Computed values

Formula  Symmetry  Case  Theory  Result
cesium magnesium mercury arsenide (CsMg₂Hg₂As₃)  #47  -  r2SCAN  cell volume per atom 27.4 Å^3/atom
intermetallic TiNi₂Ga  #123  ε_biax = -1.6% in the (001) plane  r2SCAN  strain along the (001) plane normal 2.019 %
Ni5GaP  P4/mmm  -2% biaxial strain in the (100) plane  r2SCAN  c-axis lattice parameter 6.037 Å; mass density 8.488 g/cm^3; avg. NN distance rNN 2.273 Å; smallest first-neighbour distance of nickel 2.176 Å; maximum first-shell Ni–neighbour separation r_max 2.528 Å; strain along the (100) plane normal 1.942 %
Ca8BiSbTe4Br2  C222  -  HSE06  calculated minimum vertical band gap 1.194 eV; direction-averaged hole mass mh (harmonic mean) 0.337 m_0